Calculated properties

Formula  Case  Method  Remark  Result
solid Sn(C7H5O2)2 (C7H5O2 has SMILES O=c1cccccc1[O-])  2 formula units per primitive cell of the P$\bar{1}$ molecular crystal  rev-vdW-DF2  -  crystal density 1.901 g/cm^3
gaseous MoO2Cl(NEt2)  name: chloro(diethylamido)dioxomolybdenum  ωB97M-V//ωB97X-D3(BJ)  -  Mo 4d contribution to the orbital occupied by the extra electron at the optimized anion geometry 64 %; O 2p contribution to the orbital occupied by the extra electron at the optimized anion geometry 18 %; Cl 3p contribution to the orbital occupied by the extra electron at the optimized anion geometry 8 %; contribution from outside the free atoms' occupied shells to the extra electron's orbital in the optimised anion 5 %; excess-electron orbital RMS radius (optimised anion) 1.6 Å
O-site N in amorphous In-Zn mixed oxide ([In]:[Zn] = 2:1)  O site with Zn–O = 1.98 Å and In–O = 2.12, 2.12, 2.59 Å before defect formation  HSE06  a learned potential made the glass; not checked against measurements, and a related check on crystals missed; one site in one model  energy change on filling the oxygen vacancy from ½N$_{2}$ (charge 0 before and -1 after, Fermi level at the conduction band edge, negative if favourable) 0.01 eV; energy change on filling the oxygen vacancy from ½N$_{2}$ (charge +2 before and -1 after, Fermi level at the conduction band edge, negative if favourable) 1.61 eV
amorphous SiO2 with 4.1 OH per nm²  reaction [C4H9O3P]H* + Hf(OtBu)4 → [C4H9O3P]Hf(OtBu)3* + tBuOH (Hf(OtBu)4 = tetrakis(tert-butoxo)hafnium) at a full inhibitor layer of butylphosphonic acid (bound by BuPO3H2 + OH* → PC4H10O3* + H2O; 3.4 per nm²), less one molecule per cell,, 1.45 nm² cell, gas at 10 Pa  transition-state theory on ωB97M-V//r2SCAN+rVV10  not checked against measurements; an upper limit; one patch of a glass that a learned potential made; the slab has a lower form; with estimated vibrations  log10 of the reactive sticking probability at 250 °C 0.0
pristine (10$\bar{1}$0) facet of hexagonal wurtzite ZnO  etch step CH2F2(g) → CH2F (on 1 O and 1 Zn) + F (on 1 Zn) (CH2F2 breaking its C-F bond), periodic slab with a lateral area of 1.34 nm²  r2SCAN+rVV10  not checked against measurements  reaction barrier measured from the adsorbed initial state 1.49 eV; energy of the transition state with respect to the infinitely separated reactants 0.77 eV; reverse activation energy 2.40 eV
gaseous SbClI  name: chloroiodoantimony  ωB97M-V//ωB97X-D3(BJ)  not checked against measurements; a ground state's spin is unsure  adiabatic electron affinity (EA_a) 1.99 eV
fluorinated α-Al2O3(1-102), with 8.2 terminal F and 8.2 bridging F per nm²  etch step *AlF3 + HCl(g) → *AlF3-Cl + H (on 1 O) (HCl splitting its H-Cl bond), periodic slab with a lateral area of 1.22 nm²  HSE06-D3(BJ)//r2SCAN+rVV10  the surface is metastable, as it has a lower form  calculated gap between the highest occupied and lowest unoccupied levels of the thin slab before reaction, including surface states 7.52 eV; slab valence band maximum (VBM) including surface states, relative to vacuum, before reaction -12.47 eV; vacuum-referenced lowest unoccupied eigenvalue of the slab prior to the step -4.95 eV
single antimony atom on the (111) face of copper  -  transition-state theory on PBEsol with r2SCAN+rVV10's prefactor  the same calculation in r2SCAN+rVV10 missed its lab check on barriers; only a scale, as the barrier is under 3 kT  per-path rate constant for hopping in the lowest-barrier direction at 25 °C 3.6e+11 s⁻¹; per-path rate constant for hopping in the lowest-barrier direction at 100 °C 4.9e+11 s⁻¹; per-path rate constant for hopping in the lowest-barrier direction at 250 °C 6.8e+11 s⁻¹; per-path rate constant for hopping in the lowest-barrier direction at 400 °C 8.1e+11 s⁻¹
gas-phase dissociation RuEt → Ru + C2H5  -  ωB97M-V//ωB97X-D3(BJ)  not checked against measurements; a species has a lower, rearranged form; an atom's spin-orbit lowering may be too small  D_0 2.15 eV
amorphous In-Ga-Zn oxide (In:Ga:Zn = 4:2:3)  O atom (bonded to 1 Ga and 2 Zn at 1.81 to 1.94 Å), defect-free, quenched sample 5  HSE06 on r2SCAN geometries  such values missed their lab check; a learned potential made the glass  electric quadrupole coupling constant C_Q of the O-17 nucleus 4.75 MHz
gas-phase dissociation SnMe2 → SnMe + CH3  -  PBE0-D3(BJ)//ωB97X-D3(BJ)  not checked against measurements  D_0 2.30 eV
model ruthenium native oxide, disordered RuO$_{2}$ on Ru(0001), OH density 3.8 per nm²  HfCl4 adsorbed on a full inhibitor layer of acetic acid (bound by AcOH + OH* → C2H3O2* + H2O; 3.8 per nm²), less one molecule per cell,, lateral cell area: 1.57 nm²  transition-state theory on r2SCAN+rVV10  not checked against measurements; a better pose may have been missed; one patch of a glass that a learned potential made; the reference layer relaxed to a lower form; with estimated vibrations  activation energy of non-dissociative desorption at 250 °C (Arrhenius) 1.77 eV; log10 of the attempt frequency for molecular desorption in s⁻¹ at 250 °C 18.7; log10 of the molecular desorption rate constant in s⁻¹ at 150 °C -2.4; log10 of the molecular desorption rate constant in s⁻¹ at 250 °C 1.6; log10 of the molecular desorption rate constant in s⁻¹ at 350 °C 4.4